With HISS, we obtain for the (11-20) surface of Cd3HgTe4 (P3m1) (4.6 Å film) a theoretical band gap of 3.1 eV. When Cd0.75Hg0.25Te (alloy, F-43m) is measured, the optical gap is 1.03 eV (film, electrodeposited, annealed at 300 C, optical absorption).

Calculations on the (010) surface of Sc2GaAlN4 (C2/m) (7.7 Å film) with HSE06 hybrid DFT yield a theoretical band gap of 2.1 eV.

With rev-vdW-DF2, we obtain for zinc perrhenate (P3̄m1, #164) a theoretical band gap of 3.8 eV.

With HSE06 hybrid DFT, we obtain for lutetium vanadate (P2/c, #13) a theoretical band gap of 3.3 eV. Measurements on LuVO4 (I41/amd) find a band gap of 3.8 eV (single crystal).

With HSE06 hybrid DFT, we obtain for MoW₂Ge₂Si₄ (I4mm, #107) a theoretical band gap of 0.0 eV.

With mBEEF, we obtain for CuRbCs₄Sb₂ (R3̄m, #166) a theoretical band gap of 1.3 eV.

With HSE06 hybrid DFT, we obtain for the (112̄0) facet of K₂RbCs₃Sb₂ (P3m1, #156) (film thickness 12.3 Å) a theoretical band gap of 0.6 eV.

With HISS+SOC, we obtain for the (100) facet of Sn₂Pb₃S₄Se (I4mm, #107) (film thickness 6.2 Å) (remark: doubtful: the cells may differ in a second way, such as a distortion that only some of them made, so their differences needn't come from the stated change) a theoretical band gap of 0.7 eV.

With BLYP, we obtain for the (100) facet of CoIr₂ (C2/m, #12) (film thickness 9.3 Å) a theoretical band gap of 0.0 eV.

With DFT-LDA, we obtain for HfZr3NbN5 (Imm2) a theoretical band gap of 0.0 eV.

With HSE06 hybrid DFT, we obtain for a (100)-oriented film of Na₃H₂I (≈9-Å-thick layer, indices in the ordered crystal's lattice basis) a theoretical band gap of 4.4 eV.

Calculations on the (100) facet of AuCs₂H₅ (I4mm, #107) (film thickness 12.4 Å) with DFT (PBEsol) yield a theoretical band gap of 1.4 eV.

Calculations on the (112̄0) facet of MoTaN₂ (P6̄m2, #187) (film thickness 7.2 Å) with BEEF-vdW yield a theoretical band gap of 0.0 eV.

Calculations on the (110) facet of GaBa₅ (P4/mmm, #123) (film thickness 5.8 Å) with DFT (PBEsol) yield a theoretical band gap of 0.0 eV.

Calculations on the (010) facet of FeBaN₃ (C2/m, #12) (film thickness 8.9 Å) with DFT (PBEsol) yield a theoretical band gap of 0.0 eV.

With HSE06+D3, we obtain for a sheet of HfW2O8 (P-3m1) (1 layer) a theoretical band gap of 5.4 eV.